Computed values

At the r²SCAN+U level, NpRb2F7 (C2/c, #15) shows a neptunium site moment of 1.79 μ_B.
According to r²SCAN, AgPt2PdCa4 (R-3m, #166) has a mean net atomic charge of Ca from Bader analysis of 1.35 e, a mean net atomic charge of Pd from Bader analysis of -1.20 e, a mean net atomic charge of Pt from Bader analysis of -1.71 e and a mean net atomic charge of Ag from Bader analysis of -0.80 e.
According to r²SCAN+U, MoUO5 (Pcca, #54) has a Pugh's ratio B/G of 2.38, a longitudinal sound velocity of 6.04 km s⁻¹, a S-wave velocity V_S of 3.14 km s⁻¹, a mean sound speed of 3.51 km s⁻¹, a Debye temp. of 434 K and a minimum lattice thermal conductivity of 1.2 W/(m·K).
According to r²SCAN, Ba12Cu6Al (Im-3) has a closest Cu–Cu contact distance of 2.43 Å, a distance between the nearest barium and copper atoms of 3.31 Å and a distance between the nearest barium and aluminum atoms of 4.05 Å.